MgCdSSe in P3m1 (+1% biaxial strain in the (0001) plane) was studied in DFT (PBEsol) (remark: doubtful), where its average high-frequency dielectric constant equals 5.503 and its directionally averaged long-wavelength refractive index equals 2.346.

Within r2SCAN meta-GGA, LaYW2N6 in Amm2, no. 38 is found to have an average high-frequency dielectric constant of 7.485 and a directionally averaged long-wavelength refractive index of 2.736.

BeZn3S4 in I-42m was studied in r2SCAN meta-GGA, where its average high-frequency dielectric constant equals 5.328, its directionally averaged long-wavelength refractive index equals 2.308 and its optical anisotropy Δn (ne − no) equals -0.007.

Within DFT (PBEsol), MgZnSn2O6 in Imm2 (remark: doubtful) is found to have an average high-frequency dielectric constant of 3.695 and a directionally averaged long-wavelength refractive index of 1.922.

Ba2CaF6 in Immm, no. 71 was studied in r2SCAN+D3(BJ)-ATM, where its average high-frequency dielectric constant equals 2.274 and its directionally averaged long-wavelength refractive index equals 1.508.

LiCa2NSe in P4/mmm, no. 123 was studied in r2SCAN+D3(BJ)-ATM (remark: doubtful), where its average high-frequency dielectric constant equals 5.822 and its directionally averaged long-wavelength refractive index equals 2.413.

Cd2Zn2STe2Se in Pm was studied in AK13, where its average high-frequency dielectric constant equals 6.031 and its directionally averaged long-wavelength refractive index equals 2.456.

Ca2AgAlS4 in I-42m, no. 121 was studied in r2SCAN meta-GGA, where its average high-frequency dielectric constant equals 4.250, its directionally averaged long-wavelength refractive index equals 2.062 and its optical anisotropy Δn (ne − no) equals -0.074.

Within DFT (PBEsol), MgZnCd2Te4 in Cm (-3% biaxial strain in the (010) plane) (remark: doubtful) is found to have an average high-frequency dielectric constant of 7.996 and a directionally averaged long-wavelength refractive index of 2.828.

Within r2SCAN meta-GGA, In2S2Te in Cc is found to have an average high-frequency dielectric constant of 6.090 and a directionally averaged long-wavelength refractive index of 2.468.

Within DFT (PBEsol), ordered Cs0.5Rb0.5ZnP in P-3m1, no. 164 (remark: doubtful) is found to have an average high-frequency dielectric constant of 8.494 and a directionally averaged long-wavelength refractive index of 2.914.

Within DFT (PBEsol), RbK2Nb3O9 in P3m1, no. 156 is found to have an average high-frequency dielectric constant of 5.522, a direction-averaged lattice contribution to the thermal conductivity at 300 K of 6.118 W m-1 K-1, a κph(300 K) perpendicular to the c axis of 6.283 W m-1 K-1, a c-axis κ_lat at 300 K of 5.787 W m-1 K-1, a directionally averaged lattice thermal conductivity at 300 K without isotope scattering of 6.141 W m-1 K-1 and a directionally averaged long-wavelength refractive index of 2.350.

Within r2SCAN meta-GGA, GaO in Imm2, no. 44 is found to have an average high-frequency dielectric constant of 4.105 and a directionally averaged long-wavelength refractive index of 2.026.

Ba2AuO2I in R-3m, no. 166 was studied in r2SCAN meta-GGA, where its average high-frequency dielectric constant equals 3.813, its directionally averaged long-wavelength refractive index equals 1.953 and its optical anisotropy Δn (ne − no) equals 0.045.

Within r2SCAN meta-GGA, Sr2Sn4TeS5 in C2 (remark: doubtful: the cells may differ in a second way, such as a distortion that only some of them made, so their differences needn't come from the stated change) is found to have an average high-frequency dielectric constant of 10.54.

Within r2SCAN meta-GGA, BiSbV2O8 in P2, no. 3 is found to have an average high-frequency dielectric constant of 4.359 and a directionally averaged long-wavelength refractive index of 2.088.

Within r2SCAN meta-GGA, Na2SnCl5F in Cm is found to have an average high-frequency dielectric constant of 2.709 and a directionally averaged long-wavelength refractive index of 1.646.

CsBiS2 in R3m, no. 160 was studied in r2SCAN+D4, where its average high-frequency dielectric constant equals 6.942 and its directionally averaged long-wavelength refractive index equals 2.635.

ordered AuGe0.5Si0.5S2 in Fmm2, no. 42 was studied in DFT (PBEsol) (remark: doubtful), where its average high-frequency dielectric constant equals 11.41 and its directionally averaged long-wavelength refractive index equals 3.378.

Within DFT (PBEsol), LiRhSe2 in P-3m1, no. 164 (remark: doubtful) is found to have an average high-frequency dielectric constant of 21.97, a direction-averaged lattice contribution to the thermal conductivity at 300 K of 8.746 W m-1 K-1, a κph(300 K) perpendicular to the c axis of 12.25 W m-1 K-1, a c-axis κ_lat at 300 K of 1.729 W m-1 K-1, a directionally averaged lattice thermal conductivity at 300 K without isotope scattering of 9.045 W m-1 K-1 and a directionally averaged long-wavelength refractive index of 4.687.

ordered Ba0.5Sr0.5MoO4 in Pm, no. 6 was studied in DFT (PBEsol), where its average high-frequency dielectric constant equals 3.602 and its directionally averaged long-wavelength refractive index equals 1.898.

KNaSnPbBr6 in R3 was studied in DFT (PBEsol), where its average high-frequency dielectric constant equals 4.566 and its directionally averaged long-wavelength refractive index equals 2.137.

YScGeO5 in C2/c, no. 15 was studied in r2SCAN+D3(BJ)-ATM, where its average high-frequency dielectric constant equals 3.793 and its directionally averaged long-wavelength refractive index equals 1.948.

Within PBEsol+U, FrAgO2 in Cmcm, no. 63 is found to have an average high-frequency dielectric constant of 4.148 and a directionally averaged long-wavelength refractive index of 2.037.